Cu7Mg3Si4 (space group C2/m, #12)
functional: DFT-r2SCAN
density of states at the Fermi level: 0.26 per eV per atom

LaNiP2Ru (space group I-4m2, #119)
functional: DFT-r2SCAN
density of states at the Fermi level: 0.67 per eV per atom

C2GeSbSc4 (space group P-6m2, #187)
functional: DFT-r2SCAN
density of states at the Fermi level: 0.30 per eV per atom

Ba2Ir3 (space group Cmce, #64)
functional: DFT-r2SCAN
density of states at the Fermi level: 0.53 per eV per atom

Ag2BaGeTe4 (space group I222, #23)
functional: r²SCAN+rVV10
density of states at the Fermi level: 0.046 per eV per atom

MnPd4V (space group Pmmm, #47)
functional: DFT-r2SCAN
density of states at the Fermi level: 0.60 per eV per atom

CuGaZr (space group P6_3/mmc, #194)
functional: DFT-r2SCAN
density of states at the Fermi level: 0.74 per eV per atom

Ba2Ag3AuSb4 (space group P-4m2)
functional: r²SCAN+rVV10
density of states at the Fermi level: 0.34 per eV per atom